Calculated properties

[DFT (r2SCAN)] SrCoAl4 in Pmma: shear modulus μ = 49.8 GPa, elastic modulus (E) = 118 GPa, Poisson's ratio σ = 0.19, crystal density = 3.74 g/cm3, modulus of hydrostatic compression = 59.8 GPa, A^U = 0.85
[DFT (r2SCAN)] TiTaCu2Si4 in P4mm: Ta NQCC (absolute value) = 483 MHz, highest nuclear quadrupole resonance frequency of tantalum = 104 MHz, electric field gradient (EFG) Vzz at copper nuclei = 1.53 ×10²¹ V/m², copper electric field gradient (EFG) asymmetry parameter = 0.21, Cu NQCC (absolute value) = 8.12 MHz, highest nuclear quadrupole resonance frequency of copper = 4.09 MHz
[r2SCAN+rVV10] Ba2Sc2Si2O in I4/mmm: ε′(633 nm) = 5.6, Im(ε) at 633 nm = 10
[DFT (r2SCAN)] LaNiPdGa2 in #129: Pd 4d PDOS per atom integrated over occupied states = 9.2, Pd 4d-band center vs. EF (occupied states) = -3.55 eV, Ga 4s PDOS per atom integrated over occupied states = 1.2, Ga 4s-band center vs. EF (occupied states) = -6.64 eV, Ga 4p PDOS per atom integrated over occupied states = 2.1, Ga 4p-band center vs. EF (occupied states) = -2.70 eV